Computed values

| crystal | space group | system | theory | remark | result |
|---|---|---|---|---|---|
| Si (silicon) | - | interstitial C atom adjacent to As at a substitutional site, net spin moment: 0 μB for charge +1, 1 μB for charge 0, metastable defect configuration for charge 0 | DFT-r2SCAN | such energies were too low in their lab check | Eem^vert (e⁻ capture, initial q = +1) 0.27 eV; vertical optical ionization energy, electron to the conduction band, initial charge state 0 0.45 eV; Eem for hole capture at q = 0 (vertical, if radiative) 0.33 eV; optical ionization energy (vertical) for hole detrapping from charge +1 0.51 eV |
| β-Si3N4 | P63/m | Si on N's site next to a vacancy of N, on the N site with 3 Si neighbours at a mean 1.73 Å and the N site with 3 Si neighbours at a mean 1.74 Å, net spin 1 μB at charge +1 and 0 μB at charge 0, in a metastable form at charge 0 | HISS | such values missed their lab check | Eem^vert (e⁻ capture, initial q = +1) 3.04 eV; vertical optical ionization energy, electron to the conduction band, initial charge state 0 5.08 eV; Eem for hole capture at q = 0 (vertical, if radiative) 1.55 eV; optical ionization energy (vertical) for hole detrapping from charge +1 3.59 eV |
| monoclinic hafnia | - | interstitial B atom, μ_tot(q = +1) = 0 μB, μ_tot(q = 0) = 1 μB | DD-r2SCAN | one charge is never the lowest (negative U); the host also self-traps holes; such values missed their lab check | Eem for hole capture at q = 0 (vertical, if radiative) 3.91 eV |
| alpha-quartz silica | P3221, trigonal | C on the O site, μ_tot(q = -1) = 1 μB, μ_tot(q = -2) = 0 μB | DD-r2SCAN | such values missed their lab check | Eem^vert (e⁻ capture, initial q = -1) 0.48 eV; vertical optical ionization energy, electron to the conduction band, initial charge state -2 4.81 eV; Eem for hole capture at q = -2 (vertical, if radiative) 5.77 eV; optical ionization energy (vertical) for hole detrapping from charge -1 10.10 eV |
| beta-Ga2O3 | C2/m | vacancy of Ga, on the Ga site with 4 O neighbours at a mean 1.84 Å, net spin 1 μB at charge -2 and 0 μB at charge -3, in a metastable form at charge -2 | HISS | one charge is never the lowest (negative U); such values missed their lab check | Eem^vert (e⁻ capture, initial q = -2) 1.37 eV; vertical optical ionization energy, electron to the conduction band, initial charge state -3 4.33 eV |
| 4H-silicon carbide | - | Si-site vacancy adjacent to B on the Si site, hh configuration (hexagonal Si site + hexagonal Si site), total magnetic moment 3 μB for q = -2 and 2 μB for q = -3, metastable configuration for q = -3 | DFT-HSE06 | the spin is unsure; the pair isn't bound at some charges; such energies were too low in their lab check | Eem^vert (e⁻ capture, initial q = -2) 0.07 eV; vertical optical ionization energy, electron to the conduction band, initial charge state -3 0.76 eV; Eem for hole capture at q = -3 (vertical, if radiative) 2.38 eV; optical ionization energy (vertical) for hole detrapping from charge -2 3.07 eV |
| zinc-blende GaAs | F-43m | Cr on Ga's site, net spin 2 μB at charge +1 and 3 μB at charge 0 | HISS | may be a broken-symmetry spin state; such values missed their lab check | Eem^vert (e⁻ capture, initial q = +1) 1.55 eV; optical ionization energy (vertical) for hole detrapping from charge +1 0.17 eV |
| wurtzite GaN | P63mc | interstitial Ga, net spin 1 μB at charge +2 and 0 μB at charge +1 | HISS | such values missed their lab check | Eem^vert (e⁻ capture, initial q = +2) 0.50 eV; vertical optical ionization energy, electron to the conduction band, initial charge state +1 2.73 eV; Eem for hole capture at q = +1 (vertical, if radiative) 1.33 eV; optical ionization energy (vertical) for hole detrapping from charge +2 3.56 eV |
| HfZrO4 (HZO) | Pc, monoclinic | W on the Hf site, μ_tot(q = +1) = 1 μB, μ_tot(q = 0) = 2 μB | HISS | such values missed their lab check | Eem^vert (e⁻ capture, initial q = +1) 1.58 eV; vertical optical ionization energy, electron to the conduction band, initial charge state 0 3.64 eV |
| diamond (carbon) | - | Hg at a substitutional site, μ_tot(q = -1) = 1 μB, μ_tot(q = -2) = 0 μB | DFT-r2SCAN | such energies were too low in their lab check | Eem^vert (e⁻ capture, initial q = -1) 0.92 eV; vertical optical ionization energy, electron to the conduction band, initial charge state -2 1.13 eV; Eem for hole capture at q = -2 (vertical, if radiative) 3.23 eV; optical ionization energy (vertical) for hole detrapping from charge -1 3.44 eV |
| AlN (aluminum nitride) | - | Al-site vacancy adjacent to Y on the Al site, net spin moment: 2 μB for charge -1, 1 μB for charge -2, metastable defect configuration for charge -1 | DFT-r2SCAN | such energies were too low in their lab check | Eem^vert (e⁻ capture, initial q = -1) 2.62 eV; vertical optical ionization energy, electron to the conduction band, initial charge state -2 3.73 eV; Eem for hole capture at q = -2 (vertical, if radiative) 1.17 eV; optical ionization energy (vertical) for hole detrapping from charge -1 2.28 eV |
| m-zirconium dioxide | - | Co on the Zr site, μ_tot(q = +1) = 4 μB, μ_tot(q = 0) = 5 μB | HISS | the same atoms are lower as another defect; the spin is unsure; such values missed their lab check | Eem^vert (e⁻ capture, initial q = +1) 3.64 eV |